Computed values

According to OFR2, MgRh2Ni (I-4m2) has a DOS near EF (about ±0.4 eV) of 1.054 states/eV per atom.
According to HSE06, La6AuGa (C2/m) has a DOS near EF (about ±0.4 eV) of 0.774 states/eV per atom.
At the BEEF-vdW level, Hf2WPt (Cmmm) shows a DOS near EF (about ±0.4 eV) of 0.682 states/eV per atom.
At the PBEsol level, neutral H in an interstitial position in LaIrGe (P63/mmc) (24 atoms per supercell) shows a DOS near EF (about ±0.4 eV) of 0.758 states/eV per atom.
According to rev-vdW-DF2, a substitutional Bi impurity at the Te site in PdTe (R3m) (16.7% Bi doping) has a DOS near EF (about ±0.4 eV) of 0.405 states/eV per atom.
At the PBEsol level, Fe substituting for Mo in A15 Mo3Pt (Pm-3n) (1 in 24) shows a DOS near EF (about ±0.4 eV) of 0.984 states/eV per atom, a spin polarization around the Fermi energy of -2.82 %, a net spin magnetic moment per cell of 0.975 μ_B and a maximum local spin moment of 1.593 μ_B.
At the LDA level, ZrNi2Sb (P63/mmc) shows a DOS near EF (about ±0.4 eV) of 0.628 states/eV per atom.
According to PBEsol, a substitutional Nb impurity at the vanadium site (site 2 of 3) in Ba5V5O14 (P-3m1) (substituted fraction x = 1/5) has a DOS near EF (about ±0.4 eV) of 0.384 states/eV per atom, a spin polarization around the Fermi energy of 52.76 %, a net spin magnetic moment per cell of 4.95 μ_B and a maximum local spin moment of 1.355 μ_B.
According to PBEsol, a substitutional P impurity at the N site (site 3 of 4) in V2W3CN4 (Amm2) (substituted fraction x = 1/20) has a DOS near EF (about ±0.4 eV) of 0.370 states/eV per atom.
According to PBEsol, a neutral La-on-Ga antisite (4-fold site) in La2Au4Ga3Si (P-4m2) (30-atom cell) has a DOS near EF (about ±0.4 eV) of 0.485 states/eV per atom.
At the GAM level, a substitutional Bi impurity at the Te site in Cu2Te (C2/m) (substituted fraction x = 1/8) shows a DOS near EF (about ±0.4 eV) of 0.249 states/eV per atom.
At the PBEsol level, a neutral vacancy on the In sublattice (site 2 of 4) in In4Ga3As2Sb5 (P1) (28 atoms per supercell) shows a DOS near EF (about ±0.4 eV) of 0.463 states/eV per atom.
At the PBEsol level, Ta substituting for Al (site 2 of 2) in D022 VAl3 (I4/mmm) (1 in 27) shows a DOS near EF (about ±0.4 eV) of 0.435 states/eV per atom.
At the N12 level, a neutral Co-on-Ti antisite in G-phase Ti6Co7Al16 (29 atoms per supercell) shows a DOS near EF (about ±0.4 eV) of 0.588 states/eV per atom.
At the LDA level, Ti2Ge (P31m) shows a DOS near EF (about ±0.4 eV) of 0.770 states/eV per atom.
At the optB88-vdW level, a substitutional Mg impurity at the Sn site in AuInSn (P42/mmc) (substituted fraction x = 1/8) shows a DOS near EF (about ±0.4 eV) of 0.365 states/eV per atom.